water-mediated scission of the Si-Si σ bond in SiH3-SiH3 in the aqueous phase (silicon cluster model), no additional explicit H2O molecules, 1 mol/L etchant, direct route without an adduct
functional: LC-ωPBE-D3(BJ)/SMD//B3LYP-D4
remark: this method missed its lab check; the change with temperature is unreliable
log10 of the reaction rate per bond in 1/s from the Eyring equation for pure water at 80 °C: -16.1
log10 of the reaction rate per bond in 1/s from the Eyring equation for pure water at 160 °C: -11.5

the aqueous cleavage of the Zr-O bond of Zr(OH)3-OZr(OH)3 (a cluster model of ZrO2) by F⁻, 3 further explicit waters, etchant at 1 mol/L, a path on which the metal first binds the new group
functional: r2SCAN-D4/SMD//B3LYP-D4
remark: this method missed its lab check; the change with temperature is unreliable; the metal has fewer neighbors than in many solids, so may react far more easily than its film; the metal may hold too few waters; ωB97M-V's barriers on metals are below measured ones; forms with a further bridge, which can be much lower, were left out
log₁₀(k_TST/s⁻¹) per bond (80 °C, [etchant] = 1 M): 5.8

aqueous Si-N scission with H2PO4⁻ as the etching species (Si(CH2SiH3)(OH)2-NHSiH3 cluster for SiCN), with 3 extra explicit water molecules and 1 M etchant, via an associative route
functional: ωB97M-V/C-PCM//B3LYP-D4
remark: this method missed its lab check; the change with temperature is unreliable; ωB97M-V's Si-N barriers are far below those from measured etch rates
log₁₀(k_TST/s⁻¹) per bond (80 °C, [etchant] = 1 M): 1.0
log₁₀(k_TST/s⁻¹) per bond (160 °C, [etchant] = 1 M): 1.2

aqueous-phase rupture of the Si–O linkage by H2O, facilitated by H3PO4, in zirconium silicate modeled as the cluster Si(OH)3-OZr(OH)3, with 3 extra explicit water molecules and 1 M etchant, via an associative route
functional: ωB97M-V/SMD//B3LYP-D4
remark: this method missed its lab check; the metal has fewer neighbors than in many solids, so may react far more easily than its film; the metal may hold too few waters; forms with a further bridge, which can be much lower, were left out
log₁₀(k_TST/s⁻¹) per bond (25 °C, [etchant] = 1 M): -1.2

cleavage of the Mo–O bond by aqueous F⁻ in the MoO2(OH)-OMoO2OH cluster model of MoO3, 1 further explicit water, [etchant] = 1 M, path with the metal binding the incoming group first
functional: r2SCAN-D4/SMD//B3LYP-D4
remark: this method missed its lab check; the change with temperature is unreliable; the metal has fewer neighbors than in many solids, so may react far more easily than its film; the metal may hold too few waters; with so few waters the barrier may be far off; ωB97M-V's barriers on metals are below measured ones; forms with a further bridge, which can be much lower, were left out
log₁₀(k_TST/s⁻¹) per bond (80 °C, [etchant] = 1 M): 9.0

Si–Si bond cleavage in the silicon cluster model SiH(SiH3)(OH)-SiH3 by OH⁻ in the presence of N(CH3)4⁺ in aqueous solution, associative mechanism, 3 additional explicit waters, preformed etchant complex at 1 mol/L
functional: PBE0-D3(BJ)/SMD//B3LYP-D4
remark: this method missed its lab check; the change with temperature is unreliable
log10(k_Eyring/s⁻¹) per bond at 80 °C with 1 mol/L pre-associated etchant: 4.2

H3PO4-assisted aqueous-phase reaction GeH(GeH3)2-GeH3 + H2O (Ge–Ge cleavage, Ge cluster model), reactants plus 3 explicit H2O, etchant conc. 1 M, direct non-adduct route
functional: ωB97M-V/C-PCM//B3LYP-D4
remark: this method missed its lab check; the change with temperature is unreliable; rough, as its top isn't a saddle; ωB97M-V's barriers for Ge and SiGe are far above those from measured etch rates
log₁₀(k_TST/s⁻¹) per bond (80 °C, [etchant] = 1 M): -19.3
log₁₀(k_TST/s⁻¹) per bond (160 °C, [etchant] = 1 M): -15.0

Si-Si bond-breaking attack of OH⁻(aq) on the Si(SiH3)(OH)2-SiH3 cluster model of silicon, with 4 extra explicit water molecules and 1 M etchant, via an associative route
functional: ωB97M-V/C-PCM//B3LYP-D4
remark: this method missed its lab check; the change with temperature is unreliable
log₁₀(k_TST/s⁻¹) per bond (80 °C, [etchant] = 1 M): 5.2

hydrolytic cleavage of the titanium–oxygen bond of the TiO2 model compound Ti(OH)3-OTi(OH)3 facilitated by aqueous NH3, 3 extra explicit H2O, [etchant] = 1 M, hydrolysis pathway
functional: ωB97M-V/C-PCM//B3LYP-D4
remark: this method missed its lab check; the change with temperature is unreliable; B3LYP-D4 and ωB97M-V disagree, so the saddle may be misplaced; the metal has fewer neighbors than in many solids, so may react far more easily than its film; the metal may hold too few waters; ωB97M-V's barriers on metals are below measured ones; forms with a further bridge, which can be much lower, were left out
log₁₀(k_TST/s⁻¹) per bond (80 °C, [etchant] = 1 M): 8.2

aqueous cleavage of the Sn-O bond of Sn(OH)3-OGa(OH)2(H2O) (a cluster model of an oxide of In, Ga, Zn or Sn, such as IGZO or ITO) by oxalic acid, extra explicit waters: 3, etchant: 1 M, path: new group binds to the metal first
functional: LC-ωPBE-D3(BJ)/SMD//B3LYP-D4
remark: this method missed its lab check; the change with temperature is unreliable; rough, as its top isn't a saddle; the metal has fewer neighbors than in many solids, so may react far more easily than its film; the metal may hold too few waters; ωB97M-V's barriers on metals are below measured ones; forms with a further bridge, which can be much lower, were left out
log₁₀(k_TST/s⁻¹) per bond (80 °C, [etchant] = 1 M): 4.6

H3O⁺-assisted cleavage of the Si–O bond by H3PO4 in water for the Si(OSiH3)(OH)F-OSiH3 cluster model of SiO2, associative mechanism, 3 additional explicit waters, preformed etchant complex at 1 mol/L
functional: PBE0-D3(BJ)/SMD//B3LYP-D4
remark: this method missed its lab check; the change with temperature is unreliable
log10(k_Eyring/s⁻¹) per bond at 80 °C with 1 mol/L pre-associated etchant: 0.9
log10(k_Eyring/s⁻¹) per bond at 160 °C with 1 mol/L pre-associated etchant: 0.9

reaction of HBr with GeH2(OH)–SeGeH3 (model compound for GeSe) that cleaves the Ge–Se linkage in aqueous solution, 1 M pre-complexed etchant, +3 explicit H2O, direct reaction, no adduct formed
functional: r2SCAN-D4/SMD//B3LYP-D4
remark: this method missed its lab check; the change with temperature is unreliable; the vibrations don't confirm a saddle
log10(k_Eyring/s⁻¹) per bond at 80 °C with 1 mol/L pre-associated etchant: 1.5

aqueous-phase oxidation of AlCl2(H2O)-PH2 (a model cluster for AlP) with Br2 at the Al-P bond, with 3 extra water molecules treated explicitly, 1 mol L⁻¹ etchant, oxidation via a multistep mechanism
functional: r2SCAN-D4/SMD//B3LYP-D4
remark: this method missed its lab check; the change with temperature is unreliable; rough, as its top isn't a saddle; the metal has fewer neighbors than in many solids, so may react far more easily than its film; the metal may hold too few waters; ωB97M-V's barriers on metals are below measured ones
log₁₀(k_TST/s⁻¹) per bond (80 °C, [etchant] = 1 M): 11.5

aqueous-phase oxidation of the Si-Si bond of SiF3-Si(SiH3)2GeH3 (SiGe cluster model) by PAA, with 3 extra water molecules treated explicitly, 1 mol L⁻¹ etchant, oxidation via a multistep mechanism
functional: PBE0-D3(BJ)/SMD//B3LYP-D4
remark: this method missed its lab check; the change with temperature is unreliable
log₁₀(k_TST/s⁻¹) per bond (80 °C, [etchant] = 1 M): 6.0

aqueous-phase oxidation of the Si-Si bond of SiH3-SiH3 (Si cluster model) by HO2⁻, with 4 extra water molecules treated explicitly, 1 mol L⁻¹ etchant, oxidation via a multistep mechanism
functional: r2SCAN-D4/SMD//B3LYP-D4
remark: this method missed its lab check; the change with temperature is unreliable
log₁₀(k_TST/s⁻¹) per bond (80 °C, [etchant] = 1 M): 6.8

Si–N bond cleavage in Si(NHSiH3)(NH2)2-NHSiH3 (a silicon nitride cluster model) by OH⁻ with N(CH3)4⁺ in aqueous solution, associative mechanism, 3 additional explicit waters, preformed etchant complex at 1 mol/L
functional: PBE0-D3(BJ)/SMD//B3LYP-D4
remark: this method missed its lab check; the change with temperature is unreliable; ωB97M-V's Si-N barriers are far below those from measured etch rates
log10(k_Eyring/s⁻¹) per bond at 80 °C with 1 mol/L pre-associated etchant: 3.5

aqueous-phase silicon–germanium bond oxidation of SiH2(OH)-GeH3 (a model cluster for SiGe) with H2O2 as the oxidant and F⁻ present, 3 extra explicit H2O, preassociated etchant at 1 mol/L, multistep oxidation
functional: ωB97M-V/C-PCM//B3LYP-D4
remark: this method missed its lab check; the change with temperature is unreliable; ωB97M-V's barriers for Ge and SiGe are far above those from measured etch rates
log10(k_Eyring/s⁻¹) per bond at 80 °C with 1 mol/L pre-associated etchant: 2.7

Ge–Si scission in SiGe by F⁻(aq) with NH4⁺(aq) (cluster model: GeH2(OH)-SiH3), associative mechanism, 3 additional explicit waters, preformed etchant complex at 1 mol/L
functional: r2SCAN-D4/SMD//B3LYP-D4
remark: this method missed its lab check; the change with temperature is unreliable; ωB97M-V's barriers for Ge and SiGe are far above those from measured etch rates
log10(k_Eyring/s⁻¹) per bond at 80 °C with 1 mol/L pre-associated etchant: -8.7

the aqueous cleavage of the Si-N bond of SiF3-NHSiH3 (a cluster model of silicon nitride) by OH⁻, 4 further explicit waters, etchant at 1 mol/L, associative path
functional: LC-ωPBE-D3(BJ)/SMD//B3LYP-D4
remark: this method missed its lab check; the change with temperature is unreliable; ωB97M-V's Si-N barriers are far below those from measured etch rates
log₁₀(k_TST/s⁻¹) per bond (80 °C, [etchant] = 1 M): 4.7

Si–Si bond cleavage in the SiGe cluster model SiF3-Si(GeH3)3 by OH⁻ in aqueous solution, with 3 extra explicit water molecules and 1 M etchant, via an associative route
functional: PBE0-D3(BJ)/SMD//B3LYP-D4
remark: this method missed its lab check; the change with temperature is unreliable
log₁₀(k_TST/s⁻¹) per bond (80 °C, [etchant] = 1 M): 4.3

reaction of H3PO4 with MoO2(OH)–OMoO2OH (model compound for MoO3) that cleaves the Mo–O linkage in aqueous solution, extra explicit waters: 3, etchant: 1 M, path: new group binds to the metal first
functional: PBE0-D3(BJ)/SMD//B3LYP-D4
remark: this method missed its lab check; the change with temperature is unreliable; the metal has fewer neighbors than in many solids, so may react far more easily than its film; the metal may hold too few waters; ωB97M-V's barriers on metals are below measured ones; forms with a further bridge, which can be much lower, were left out
log₁₀(k_TST/s⁻¹) per bond (80 °C, [etchant] = 1 M): 7.6
log₁₀(k_TST/s⁻¹) per bond (160 °C, [etchant] = 1 M): 7.0

HF etching of the In-O bond of the In(OH)2(H2O)-OSn(OH)3 cluster (model of an In, Ga, Zn or Sn oxide, e.g. IGZO or ITO) in water, extra explicit waters: 3, etchant: 1 M, path: new group binds to the metal first
functional: ωB97M-V/SMD//B3LYP-D4
remark: this method missed its lab check; the metal has fewer neighbors than in many solids, so may react far more easily than its film; the metal may hold too few waters; ωB97M-V's barriers on metals are below measured ones; forms with a further bridge, which can be much lower, were left out
log₁₀(k_TST/s⁻¹) per bond (25 °C, [etchant] = 1 M): 4.5

Ge–Ge bond rupture on H₂O attack in aqueous medium (germanium represented by the cluster Ge(OH)2F–GeH3), +3 explicit H2O, pure H2O, associative
functional: r2SCAN-D4/SMD//B3LYP-D4
remark: this method missed its lab check; the change with temperature is unreliable; ωB97M-V's barriers for Ge and SiGe are far above those from measured etch rates
log10 of the reaction rate per bond in 1/s from the Eyring equation for pure water at 80 °C: -10.6
log10 of the reaction rate per bond in 1/s from the Eyring equation for pure water at 160 °C: -7.8

Si(NH2)2(OH)-OSiH3 + H2PO4⁻ reaction in water (Si–O cleavage, silicon oxynitride cluster model), with 3 extra explicit water molecules and 1 M etchant, via an associative route
functional: LC-ωPBE-D3(BJ)/SMD//B3LYP-D4
remark: this method missed its lab check; the change with temperature is unreliable; probably overstates the barrier, as another protonated group would leave first
log₁₀(k_TST/s⁻¹) per bond (80 °C, [etchant] = 1 M): 3.6
log₁₀(k_TST/s⁻¹) per bond (160 °C, [etchant] = 1 M): 5.4